Simulation summary

AgPtSbS2 (No. 36) was studied in r2SCAN, where its net spin moment equals 0.00 μB/atom.
The (11-22) facet of BiCo2O6 (No. 162) was studied in r2SCAN, where its surface energy equals 0.93 J/m^2.